optB88-vdW//r²SCAN+rVV10 predicts that the reaction O-H* + Hf(MeCp)2Me2 → O-Hf(MeCp)2Me* + CH4 (Hf(MeCp)2Me2 = dimethylbis(methylcyclopentadienyl)hafnium) on methylated amorphous SiO2 with 2.8 Si-CH3/nm² and 1.4 OH/nm² (model of SiOCH) (1.45 nm² cell) (remark: r2SCAN+rVV10 missed its lab check on barriers; one patch of a glass that a learned potential made; the slab may have a lower form) has a ΔE‡ (from the adsorbed state) of 0.43 eV and a transition-state energy relative to the separated reactants of -0.59 eV.

HSE06 predicts that interstitial In in HfO2 (hafnium dioxide) in Pca21, orthorhombic (in the lowest form on its migration path) (remark: a rival form or path lies close; not checked against measurements) has an algebraically smallest eigenvalue of P_ij, the elastic dipole tensor, in the +1 charge state with E_F at the valence-band edge (positive if the crystal expands) of 20.0 eV, an intermediate principal double-force moment of the defect (elastic dipole, positive = expansive), charge +1, Fermi level at the top of the valence band of 30.0 eV and a P_max(q = +1, E_F = E_VBM), largest eigenvalue of the elastic dipole tensor (positive = expansion) of 34.7 eV.

PBEsol ΔSCF on r²SCAN+rVV10 geometries gives a C atom (in C2H6N; bonded to 3 H and N; one of 2 alike) of reacted Sn(NMe2)4 (split into C6H19N3Sn (with H from the slab, on Si) and C2H6N (on Si)) on Si(100)-(2×1), with one OH and one H on each dimer, and every OH on the same side of the row (coverage 0.85 per nm²) (remark: its lab check passed, but had no case like this; other products may be lower) a C 1s BE (vs. E_vac of the adsorbate-free surface, one-point calibration to experiment) of 289.85 eV.

r²SCAN+rVV10 predicts that the reaction Si-C + H2O → Si-OH + H-C of one molecule with one Si-C bond in hydrogenated amorphous silicon carbonitride (SiCN:H) with 21% H (modelled as Si46N32C26H28) (at one 2.08 Å bond picked as typical, with the attacked Si bonded to 1 H, 1 N and 2 C, and the leaving C to 1 H and 3 Si at angles of 93°, 120° and 138° to the bond, with the molecule beside it, before it reacts) (remark: the glass is a bond-switching model) has an interatomic distance from the attacked Si center to the leaving-group C of 2.09 angstrom, a separation between the Si under attack and the incoming molecule's O of 3.56 angstrom, a distance between the O of the molecule and the transferred H of 0.99 angstrom and a d(C_leaving–H_transferred) of 4.00 angstrom.

rev-vdW-DF2//r²SCAN+rVV10 gives HfCl4 adsorbed on a full inhibitor layer of bis(dimethylamino)dimethylsilane (bound by SiMe2(NMe2)2 → SiC6H17N2* + ½ H2; 2.0 per nm²), less one molecule per cell, on clean Mo(110) (1.54 nm² cell) (remark: not checked against measurements) an E_ads of the molecule (negative = bound) of -2.64 eV.

transition-state theory on rev-vdW-DF2//r²SCAN+rVV10 predicts that (1,3-cyclohexadiene)(p-cymene)ruthenium adsorbed on clean W(110) (1.13 nm² cell) (remark: this method missed its lab check on desorption; crowded by its periodic images; the adsorbed molecule has a nearly broken bond) has an Arrhenius activation energy for molecular desorption (250 °C) of 4.22 eV, a log10[k_des,mol (s⁻¹)] at 150 °C of -30.0, a log10[k_des,mol (s⁻¹)] at 250 °C of -20.4, a log10[k_des,mol (s⁻¹)] at 350 °C of -13.9 and a log10[k_des,mol (s⁻¹)] at 450 °C of -9.2.

PBE0-D3(BJ)//ωB97X-D3(BJ) gives the electron-attachment-induced fragmentation of vapor-phase TaO2Br into TaOBr⁻ and neutral O (remark: not checked against measurements) a thermodynamic threshold energy at 0 K of 5.04 eV.

transition-state theory on rev-vdW-DF2//r²SCAN+rVV10 predicts that bis(ethylcyclopentadienyl)ruthenium adsorbed on a full inhibitor layer of 1,2,4-triazole (bound by triazole → C2H3N3*; 3.8 per nm²), less one molecule per cell, on clean Ru(0001) (1.57 nm² cell, gas at 10 Pa) (remark: not checked against measurements; with estimated vibrations) has a log10 of the equilibrium fractional coverage of the molecular (non-dissociated) precursor state at 250 °C, ignoring its reactions of -6.7.

optB88-vdW//rev-vdW-DF2 gives the dissociation of adsorbed CHCHO into adsorbed CHCO and H on Cu(111) (remark: the same calculation in rev-vdW-DF2 missed its lab check) an activation energy from the adsorbed reactant of 1.05 eV.

transition-state theory on r²SCAN+rVV10 (no better than guessing on published processes) predicts that the initial uptake of bis(ethylcyclopentadienyl)ruthenium after the inhibitor acetylacetone (enol) (100 Pa; a layer with a one-molecule gap in each cell wherever it stays) on bare Ru(0001) versus methylated amorphous SiO2 (a model of SiOCH), with 2.8 Si-CH3 and 1.4 OH per nm² (precursor at 10 Pa) (remark: this method missed its lab check on sticking probabilities; first steps on ideal surfaces, not a film's selectivity; one patch of a glass that a learned potential made; the limits are for a further step that takes 1 s or no time; the slab may have a lower form; this approach missed its lab check on selectivity; uptake on Ru(0001) may be too high; uptake on SiOCH may be too high) has a lower bound on the uptake rate on Ru(0001) relative to that on SiOCH at 150 °C, as log10 of 18.8 and an upper limit of the log10 uptake-rate ratio Ru(0001)/SiOCH at 150 °C of 22.8.

r²SCAN+rVV10 predicts that one Cr atom on free-standing pristine monolayer 1T-TiS2 (remark: not checked against measurements; assumes that the spin changes freely) has an activation energy for penetration of the sheet from the site where it lands of 2.22 eV.

r2SCAN gives full-Heusler ScNi2In (remark: not checked against measurements) an A_FS (sum of spin-up and spin-down) of 33.3 Å⁻², an average Fermi velocity of 5.41 ×10⁵ m/s and a DOS at E_F of 0.585 states/(eV atom).